Q: What does TM give for a neutral zirconium-site vacancy (V_Zr) (site 3 of 4) in Hf3N8TiZr4 (space group #8) (48-atom cell)?
A: The electronic density of states near the Fermi level (within about 0.4 eV) is 0.309 states/eV per atom.